glassy Se-Ge-Si (29 at.% Ge and 19 at.% Si, balance Se) was studied in r2SCAN (remark: a learned potential made the glass), where its static relative permittivity equals 11.9.
amorphous Al61Ti23Hf16 oxide was studied in r2SCAN (remark: a learned potential made the glass), where its static relative permittivity equals 14.3.
amorphous Ge30Si16Se54 was studied in r2SCAN (remark: a learned potential made the glass), where its static relative permittivity equals 13.4.
glassy Si-B-Zr-O (cation ratio Si:B:Zr = 62:21:17) was studied in r2SCAN (remark: a learned potential made the glass), where its static relative permittivity equals 5.38.
amorphous La64Si36 oxide was studied in r2SCAN (remark: a learned potential made the glass), where its static relative permittivity equals 16.9.
Within r2SCAN, glassy Se-Ge-S (40 at.% Ge and 14 at.% S, balance Se) (remark: a learned potential made the glass) is found to have a static relative permittivity of 11.6.
Within r2SCAN, glassy Te-Ge-Se (28 at.% Ge and 10 at.% Se, balance Te) (remark: a learned potential made the glass) is found to have a static relative permittivity of 23.9.
glassy Si:H (46 at.% H, ρ = 1.951 g/cm³) was studied in r2SCAN (remark: a learned potential made the glass), where its static relative permittivity equals 9.66.
Within r2SCAN, amorphous Sn42In31Ga27 oxide (remark: a learned potential made the glass) is found to have a static relative permittivity of 14.1.
Within r2SCAN, glassy Se-As-Ge (42 at.% As and 13 at.% Ge, balance Se) (remark: a learned potential made the glass) is found to have a static relative permittivity of 11.0.
Within r2SCAN, glassy Al₂₉.₇Mg₁₉O₂₇.₂N₂₄.₁ (remark: a learned potential made the glass) is found to have a static relative permittivity of 11.3.
Within r2SCAN, glassy Te-Ga-Ge (9 at.% Ga and 7 at.% Ge, balance Te) (remark: a learned potential made the glass) is found to have a static relative permittivity of 30.0.
Within r2SCAN, glassy Te-Se-Ge (33 at.% Se and 23 at.% Ge, balance Te) (remark: a learned potential made the glass) is found to have a static relative permittivity of 17.0.
Within r2SCAN, glassy Ta-Si-O (cation ratio Ta:Si = 69:31) (remark: a learned potential made the glass) is found to have a static relative permittivity of 13.0.
Within r2SCAN, glassy Ti-Ga-O (cation ratio Ti:Ga = 78:22) (remark: a learned potential made the glass) is found to have a static relative permittivity of 24.8.
Within r2SCAN, glassy Se-Ge-As (37 at.% Ge and 12 at.% As, balance Se) (remark: a learned potential made the glass) is found to have a static relative permittivity of 13.7.
Within r2SCAN, amorphous In61Zn28Sn11 oxide (remark: a learned potential made the glass) is found to have a static relative permittivity of 15.7.
Within r2SCAN, amorphous Al70Si30 oxynitride with 32% N (remark: a learned potential made the glass) is found to have a static relative permittivity of 8.46.
glassy Zr-Hf-Lu-Ti-O (cation ratio Zr:Hf:Lu:Ti = 51:29:12:8) was studied in r2SCAN (remark: a learned potential made the glass), where its static relative permittivity equals 22.8.
glassy Hf-Al-Ti-O (cation ratio Hf:Al:Ti = 49:27:24) was studied in r2SCAN (remark: a learned potential made the glass), where its static relative permittivity equals 17.9.
amorphous Si84Al16 oxynitride with 60% N was studied in r2SCAN (remark: a learned potential made the glass), where its static relative permittivity equals 7.88.
Within r2SCAN, amorphous Ge26Sn8Se45Te21 (remark: a learned potential made the glass) is found to have a static relative permittivity of 19.6.
glassy IGTO (Ga:Sn:In = 35:35:30) was studied in r2SCAN (remark: a learned potential made the glass), where its static relative permittivity equals 13.1.
glassy La₃₇Zr₇.₁O₂₈.₅N₂₇.₄ was studied in r2SCAN (remark: a learned potential made the glass), where its static relative permittivity equals 27.6.